We ran PET-OMAD-S (machine-learned potential) on SrZn2Sb2 in P-3m1 (+3% biaxial strain in the (0001) plane) and found that its strain energy per atom is 11.86 meV/atom and its direction-averaged in-plane stress σip (positive for tension) is 2.225 GPa.
When PtCoO2 in R-3m (+4.5% biaxial strain in the (0001) plane) is calculated with DFT (r2SCAN), the strain energy per atom is 55.77 meV/atom and the direction-averaged in-plane stress σip (positive for tension) is 17.64 GPa.
When WC-type tantalum(III) nitride (uniaxial strain ∥ [0001]: +4.5%) is calculated with PET-MAD-S 1.6 (machine-learned potential), the strain energy per atom is 41.86 meV/atom and the uniaxial stress σ (positive in tension) is 26.30 GPa.
When lithium fluoride in #225 (-1% (111) biaxial strain) is calculated with PET-MAD-S 1.6 (machine-learned potential), the strain energy per atom is 0.871 meV/atom and the direction-averaged in-plane stress σip (positive for tension) is -1.775 GPa.
When gray antimony (Sb) (-1% (10-10) biaxial strain) is calculated with DFT-PBEsol, the strain energy per atom is 1.269 meV/atom and the direction-averaged in-plane stress σip (positive for tension) is -0.670 GPa.
We ran DFT-PBEsol on InTe in Fm-3m (-2% biaxial strain in the (111) plane) (remark: doubtful) and found that its strain energy per atom is 4.722 meV/atom.
When ordered ZnS0.5Se0.5 in #115 (ε_biax = -3% in the (001) plane, all other strains zero) is calculated with DFT-PBE, the strain energy per atom is 17.97 meV/atom and the direction-averaged in-plane stress σip (positive for tension) is -4.587 GPa.
We ran rVV10 on antifluorite sodium monosulfide in #225 (ε_biax = +2% in the (001) plane, all other strains zero) and found that its strain energy per atom is 3.149 meV/atom and its direction-averaged in-plane stress σip (positive for tension) is 1.367 GPa.
We ran DFT-PBEsol on hcp elemental lithium in #194 (uniaxial strain ∥ [0001]: -1.5%) (remark: doubtful: the k-mesh, or the interpolation on it, may be too coarse) and found that its strain energy per atom is 0.779 meV/atom and its uniaxial stress σ (positive in tension) is -0.402 GPa.
When B2NP in P-4m2 (+4.5% uniaxial strain along [001], other dimensions held) is calculated with DFT-PBEsol, the strain energy per atom is 26.33 meV/atom and the uniaxial stress σ (positive in tension) is 21.51 GPa.
We ran DFT (r2SCAN) on Na2PtH4 in I4/mmm (+2% biaxial strain in the (001) plane) and found that its strain energy per atom is 1.915 meV/atom and its direction-averaged in-plane stress σip (positive for tension) is 1.146 GPa.
When zinc-blende ZnS in F-43m (-1.6% uniaxial strain along [111]) is calculated with PET-OMAD-S (machine-learned potential), the strain energy per atom is 1.796 meV/atom and the uniaxial stress σ (positive in tension) is -1.869 GPa.
We ran PET-OMAD-S (machine-learned potential) on cubic diamond (carbon) (ε_biax = +1.6% in the (001) plane, all other strains zero) and found that its strain energy per atom is 9.564 meV/atom and its direction-averaged in-plane stress σip (positive for tension) is 16.71 GPa.
We ran DFT (LDA) on ordered Sn0.5Ge0.25Si0.25 in #115 (+2.4% (001) biaxial strain) and found that its strain energy per atom is 9.666 meV/atom and its direction-averaged in-plane stress σip (positive for tension) is 2.280 GPa.
When ScGaN2 in R-3m (+1% biaxial strain in the (0001) plane, other dimensions held) is calculated with DFT-PBEsol, the strain energy per atom is 3.425 meV/atom and the direction-averaged in-plane stress σip (positive for tension) is 5.400 GPa.
We ran PBE+D3 on Ba1 Mg2 Sb2 in #164 (+0.8% (0001) biaxial strain) and found that its strain energy per atom is 1.077 meV/atom and its direction-averaged in-plane stress σip (positive for tension) is 0.657 GPa.